RPBE-D3(0) on r2SCAN+rVV10 geometries run on one Ne atom on free-standing monolayer 1H-MoS2 with a vacancy of one Mo and three of its S neighbours (cut from the upper face), at the transition state for passing through (remark: the defect has reconstructed, with an atom moved to another site) finished: magnitude of the largest atomic moment opposing the main one, in its PAW sphere = 0.36 μ_B, largest absolute atomic moment inside the PAW augmentation sphere = 0.37 μ_B
RPBE-D3(0) on r2SCAN+rVV10 geometries run on one He atom on free-standing 1H-MoSe₂ monolayer containing one O_Se substitution in the upper Se sublayer, TS geometry for crossing the membrane finished: magnitude of the largest atomic moment opposing the main one, in its PAW sphere = 0.09 μ_B, largest absolute atomic moment inside the PAW augmentation sphere = 0.09 μ_B